Computed values

an extra Tl atom in amorphous Pd78Cu6Si16 (relaxed from the largest voids, mean over sites) was studied in r2SCAN (remark: this method missed its lab check; a learned potential made the glass; single hops understate the barrier to diffusion), where its migration barrier of the lowest-energy single hop, relative to its starting site equals 0.95 eV.